Simulation summary

1. Ag2CuPSe4 (No. 82): r2SCANh ΔEf -0.21 eV/atom
2. Bi2MoO6 (bismuth molybdenum oxide) (No. 41): an optimally tuned hybrid with spin-orbit coupling calculated energy gap 3.71 eV [experiment: Bi2MoO6 (Pca21): band gap 2.6 eV (photocatalyst sample)]
3. NiAs-type PtSn, (10-10) facet: RPBE RPBE adsorption energy of H -0.07 eV
4. Tb-Ni-Zn compound Tb2Ni2Zn (No. 71): DFT-PBEsol ρ 9.40 g/cc, DOS at EF 0.62 per eV per atom
5. Y4ThN4 (yttrium thorium nitride) (No. 87): DFT-r2SCAN net magnetization 0.00 μB per atom
6. W-Rh-Zn compound WRh2Zn (No. 139): DFT-r2SCAN ΔEf -0.25 eV/atom
7. GaAlO3 (R32): TASK calculated energy difference ΔEg between the smallest direct and fundamental band gaps in TASK 0.16 eV
8. CoIr3 (P63/mmc): DFT-r2SCAN bulk elastic modulus 322 GPa
9. Cu-Au compound Cu3Au4 (No. 139), neutral vacant Cu site (Va_Cu), Cu-rich: DFT-r2SCAN formation energy E_f 0.53 eV
10. Zr-Ni-Bi compound Zr6NiBi2 (No. 189), (10-10) facet, ISPIN = 1: DFT-r2SCAN WF 3.88 eV
11. Ti5VC6 (C2/m), (131) surface: DFT-r2SCAN specific surface energy 1.63 J/m²
12. Pb3O2Br2 (No. 62): DFT-r2SCAN calculated energy gap 2.76 eV
13. ilmenite-type TiSnO3 (R-3): the RPA on parting layers (on PBEsol's orbitals, with r2SCAN+U+rVV10's spacing and relaxation) ACFDT-RPA exfoliation energy E_exf 11.9 meV Å⁻²
14. Cs-Ag-Sn compound CsAgSn3 (No. 107), face: (0 0 1): DFT-r2SCAN average surface energy of the equilibrium crystal shape 0.37 J/m², largest {hkl} Wulff area fraction 41 %, equilibrium morphology flatness 1.12, elongation of the equilibrium morphology 1, particle sphericity from the Wulff construction 0.95, formation energy of a 5 nm nanoparticle -0.052 eV/atom
15. Th5Ge3 (thorium germanide) (No. 193): DFT-r2SCAN net magnetization 0.00 μB per atom
16. CoNiSi4 (P4/mmm): DFT-PBEsol bulk elastic modulus 183 GPa